DFT results

According to vdW-DF-cx, Zr₂NTe₂ (space group P3̄m1) has a D_calc of 7.21 g/cm³, an energy above the convex hull of competing phases of 117 meV per atom and an electronic density of states at the Fermi level N(E_F) of 0.43 per eV per atom.
At the DFT-r2SCAN level, TiVNi₂Si₂ (space group P2₁/m) shows a D_calc of 6.01 g/cm³, an energy above the convex hull of competing phases of 2 meV per atom, a cohesive energy (E_coh) of 5.41 eV atom⁻¹ and an electronic density of states at the Fermi level N(E_F) of 0.32 per eV per atom.
At the DFT-r2SCAN level, lutetium orthotantalate (LuTaO₄) (space group I4₁/a) shows a D_calc of 9.80 g/cm³ and a cohesive energy (E_coh) of 7.45 eV atom⁻¹. Experiment gives LuTaO4 (phase not stated) a density of 9.75 g/cm³.
At the r2SCAN+U+rVV10 level, PbMnI4 (space group P2/m) shows a D_calc of 5.57 g/cm³ and an energy above the convex hull of competing phases of 19 meV per atom.
According to r2SCAN+rVV10, La₂GeTe (space group R3̄m) has a D_calc of 6.10 g/cm³, an energy above the convex hull of competing phases of -10 meV per atom, a cohesive energy (E_coh) of 5.25 eV atom⁻¹ and an electronic density of states at the Fermi level N(E_F) of 0.09 per eV per atom.
According to r2SCAN+U, KNiO2 (space group P212121) has a D_calc of 3.64 g/cm³.
According to DFT-r2SCAN, K2Li4SbAs (space group Pmm2) has a D_calc of 2.47 g/cm³, an energy above the convex hull of competing phases of 24 meV per atom and a cohesive energy (E_coh) of 2.38 eV atom⁻¹.
According to DFT-r2SCAN, LaNiGe3 (space group I4mm) has a D_calc of 7.34 g/cm³, an energy above the convex hull of competing phases of 12 meV per atom, a cohesive energy (E_coh) of 4.68 eV atom⁻¹ and an electronic density of states at the Fermi level N(E_F) of 0.22 per eV per atom.
At the DFT-PBE level, D019 YMg3 (space group P63/mmc) shows a D_calc of 2.67 g/cm³, an energy above the convex hull of competing phases of 2 meV per atom, a cohesive energy (E_coh) of 2.26 eV atom⁻¹ and an electronic density of states at the Fermi level N(E_F) of 0.85 per eV per atom.
At the DFT (LDA) level, niobium(IV) selenide (NbSe₂) (space group P6₃/mmc) shows a D_calc of 6.91 g/cm³ and an electronic density of states at the Fermi level N(E_F) of 0.86 per eV per atom. When it is measured, the density is 6.3 g/cm³.
At the DFT-r2SCAN level, Be2PdS3 (space group P-4m2) shows a D_calc of 3.85 g/cm³, an energy above the convex hull of competing phases of 8 meV per atom and a cohesive energy (E_coh) of 4.39 eV atom⁻¹.
At the r2SCAN+rVV10 level, CrOCl (space group Pmmn) shows a D_calc of 3.64 g/cm³, an energy above the convex hull of competing phases of 29 meV per atom and a cohesive energy (E_coh) of 4.70 eV atom⁻¹. As measured, it has a density of 3.5 g/cm³.
According to DFT-r2SCAN, thallium bismuth disulfide (TlBiS₂) (space group R3̄m) has a D_calc of 7.26 g/cm³, an energy above the convex hull of competing phases of -24 meV per atom and a cohesive energy (E_coh) of 3.06 eV atom⁻¹.
According to DFT-r2SCAN, HfZr₂MoAl₃ (space group P6̄m2) has a D_calc of 7.04 g/cm³, an energy above the convex hull of competing phases of 158 meV per atom, a cohesive energy (E_coh) of 5.19 eV atom⁻¹ and an electronic density of states at the Fermi level N(E_F) of 0.46 per eV per atom.
At the r2SCAN+U level, RbLiFe₂O₄ (space group Pma2) shows a D_calc of 3.69 g/cm³ and an energy above the convex hull of competing phases of 44 meV per atom.
At the DFT-r2SCAN level, Ta4MnFe3 (space group P4/mmm) shows a D_calc of 13.76 g/cm³, an energy above the convex hull of competing phases of 47 meV per atom, a cohesive energy (E_coh) of 6.19 eV atom⁻¹ and an electronic density of states at the Fermi level N(E_F) of 0.63 per eV per atom.
At the DFT-r2SCAN level, La₂H₅ (space group I4₁/amd) shows a D_calc of 5.30 g/cm³, an energy above the convex hull of competing phases of -7 meV per atom, a cohesive energy (E_coh) of 3.51 eV atom⁻¹ and an electronic density of states at the Fermi level N(E_F) of 0.17 per eV per atom.
At the DFT-r2SCAN level, AgF3 (space group C2221) shows a D_calc of 4.88 g/cm³, an energy above the convex hull of competing phases of 25 meV per atom and a cohesive energy (E_coh) of 2.51 eV atom⁻¹.
According to DFT-r2SCAN, Mo2Ir3B4 (space group Cmmm) (no spin) has a D_calc of 13.54 g/cm³, a cohesive energy (E_coh) of 6.62 eV atom⁻¹ and an electronic density of states at the Fermi level N(E_F) of 0.409 per eV per atom.
At the DFT-r2SCAN level, Na₃Li₂Ni₃N₃ (space group P6̄2m) shows a D_calc of 3.23 g/cm³, an energy above the convex hull of competing phases of -4 meV per atom, a cohesive energy (E_coh) of 3.44 eV atom⁻¹ and an electronic density of states at the Fermi level N(E_F) of 0.28 per eV per atom.
At the DFT-r2SCAN level, SrHgO₂ (space group P2/c) shows a D_calc of 7.09 g/cm³, an energy above the convex hull of competing phases of 24 meV per atom and a cohesive energy (E_coh) of 3.81 eV atom⁻¹.
At the DFT-PBE level, Cd2SiO4 (space group I-42d) shows a D_calc of 5.27 g/cm³, an energy above the convex hull of competing phases of 15 meV per atom and a cohesive energy (E_coh) of 4.46 eV atom⁻¹.
At the r2SCAN+rVV10 level, Cs₅CuO₂Se (space group P4/mmm) shows a D_calc of 4.40 g/cm³, an energy above the convex hull of competing phases of 9 meV per atom and a cohesive energy (E_coh) of 3.06 eV atom⁻¹.
According to DFT-r2SCAN, Au₃Cd₄ (space group I4̄3d) has a D_calc of 12.06 g/cm³, an energy above the convex hull of competing phases of 39 meV per atom, a cohesive energy (E_coh) of 2.25 eV atom⁻¹ and an electronic density of states at the Fermi level N(E_F) of 0.25 per eV per atom.